Computed values

compound; symmetry; case; theory; result
monoclinic Mg₂HgIn₂Pb; Pm; (010) biaxial strain, ε = -3%; PBEsol; "longest distance from In to its first shell of neighbours 3.581 Å; strain normal to the (010) plane 3.934 %"
monoclinic Cu₂InGaO₄; P2/m; uniaxial strain ∥ [100]: -2%; LDA; "longest distance from In to its first shell of neighbours 2.142 Å; mean transverse strain 0.540 %"
monoclinic Sc₂InN₃; C2/m; uniaxial strain ∥ [001]: +0.75%; PBEsol; "longest distance from In to its first shell of neighbours 2.335 Å; mean transverse strain -0.166 %"
monoclinic Sr₂InSbN₄; C2/m; (001) biaxial strain, ε = -1.5%; PBE; "longest distance from In to its first shell of neighbours 2.431 Å; strain normal to the (001) plane 1.189 %"
monoclinic In₇AlN₈; Pm; (001) biaxial strain, ε = -1%; r²SCAN; "longest distance from In to its first shell of neighbours 2.238 Å; strain normal to the (001) plane 0.744 %"
orthorhombic In₂GaSb₃; Imm2; uniaxial strain ∥ [010]: -3%; r²SCAN; "longest distance from In to its first shell of neighbours 2.819 Å; mean transverse strain 0.794 %"
monoclinic Y₃Sc₂InN₆; Cm; (001) biaxial strain, ε = +2%; PBEsol; "longest distance from In to its first shell of neighbours 2.598 Å; strain normal to the (001) plane -1.156 %"
monoclinic InGe₂TaTe₈; Cm; uniaxial strain ∥ [010]: +1.5%; PBE+D3(BJ); "longest distance from In to its first shell of neighbours 2.990 Å; mean transverse strain -0.432 %"
GaIn3O6; Cm; +1.6% biaxial strain in the (001) plane; PBE; "longest distance from In to its first shell of neighbours 2.524 Å; strain normal to the (001) plane -0.719 %"
monoclinic InSe; C2/m; +3.6% biaxial strain in the (001) plane; PBE+D3(BJ); "longest distance from In to its first shell of neighbours 2.868 Å; strain normal to the (001) plane -6.631 %"
monoclinic In₃GaP₂As₂; Cm; uniaxial strain ∥ [010]: -0.5%; r²SCAN; "longest distance from In to its first shell of neighbours 2.644 Å; mean transverse strain 0.129 %"
monoclinic In₂GaAlO₆; Cm; uniaxial strain ∥ [100]: +1.2%; PBE; "longest distance from In to its first shell of neighbours 2.309 Å; mean transverse strain -0.384 %"
orthorhombic InAlPSb; Pmm2; at 1.5 gigapascals; PBEsol; "longest distance from In to its first shell of neighbours 3.225 Å; change in volume -2.119 %"
monoclinic In₈P₃As₂Sb₃; Pm; (100) biaxial strain, ε = +3%; PBEsol; "longest distance from In to its first shell of neighbours 2.864 Å; strain normal to the (100) plane -1.951 %"
NaInI2O6; Pc; +1.5% biaxial strain in the (001) plane; PBEsol; "longest distance from In to its first shell of neighbours 2.212 Å; strain normal to the (001) plane -1.371 %"
In5AlP6; Pm; -1% biaxial strain in the (001) plane; PBE; "longest distance from In to its first shell of neighbours 2.600 Å; strain normal to the (001) plane 0.554 %"
orthorhombic InBAsSb; Pmm2; at 4.5 gigapascals; r²SCAN; "longest distance from In to its first shell of neighbours 2.846 Å; change in volume -6.062 %"
orthorhombic In₄GaP₂As₃; Imm2; -; PBE; longest distance from In to its first shell of neighbours 2.661 Å
triclinic Sc₂AlIn₃N₆; P1; (010) biaxial strain, ε = -0.75%; PBE; "longest distance from In to its first shell of neighbours 2.219 Å; strain normal to the (010) plane 0.732 %"
orthorhombic Ag₅CuIn₂; Pmm2; uniaxial strain ∥ [010]: +2%; PBE; "longest distance from In to its first shell of neighbours 3.014 Å; mean transverse strain -0.779 %"
monoclinic InLiO; C2/m; at 2 gigapascals; r²SCAN; "longest distance from In to its first shell of neighbours 2.781 Å; change in volume -3.348 %"
YSc4In2N7; Cm; +2.4% uniaxial strain along [010]; PBEsol; "longest distance from In to its first shell of neighbours 2.399 Å; mean transverse strain -0.493 %"
orthorhombic NiIn₄; Ccce; (001) biaxial strain, ε = +2%; PBE; longest distance from In to its first shell of neighbours 3.193 Å
CuIn2; Amm2; at 1 GPa; PBEsol; "longest distance from In to its first shell of neighbours 3.287 Å; change in volume -1.724 %"
YSc3InN5; Cm; -0.5% biaxial strain in the (010) plane; PBEsol; "longest distance from In to its first shell of neighbours 2.372 Å; strain normal to the (010) plane 0.271 %"
orthorhombic In₂GaAlAs₄; Pmm2; (100) biaxial strain, ε = -0.8%; PBEsol; "longest distance from In to its first shell of neighbours 2.606 Å; strain normal to the (100) plane 0.561 %"
InAlSb2; Pmn21; +1.5% biaxial strain in the (100) plane; PBEsol; "longest distance from In to its first shell of neighbours 2.846 Å; strain normal to the (100) plane -0.985 %"
In2ClI; Amm2; -; rVV10; longest distance from In to its first shell of neighbours 3.806 Å
monoclinic ScCu₂InO₄; C2/m; (001) biaxial strain, ε = -3%; LDA; longest distance from In to its first shell of neighbours 2.188 Å